Task: estimate the HSE06 result for an O vacancy with added 2 H near the interface of SiO2 on the polar faces of 4H-SiC (3.1 Å into the amorphous SiO2 from interface 1, the Si face, (0001), of 4H-SiC against SiO2) (remark: one site in one model; not checked against measurements).
Answer: binding energy (positive if bound) relative to 2 separate atoms of interstitial H 4.1 Å into the amorphous SiO2 (Fermi level at the VBM of 4H-SiC) 0.62 eV